## La3Ge6N11 (space group P4bm)
derived from first-order quasi-harmonic phonons in HSE06 (with r2SCAN's k-mesh correction) results
thermoelastic relaxation strength at 300 K by HSE06: 2.86 parts per thousand

## Y2Sc4Si6O21 (space group C2/m)
derived from first-order quasi-harmonic phonons in HSE06 (with r2SCAN's k-mesh correction) results
thermoelastic relaxation strength at 300 K by HSE06: 1.43 parts per thousand